Calculated properties

Crystal, Space group, Theory, Volume per atom [Å³/atom]
Ge2HfO8Ti, No. 44, SevenNet-0 (machine-learned potential), 11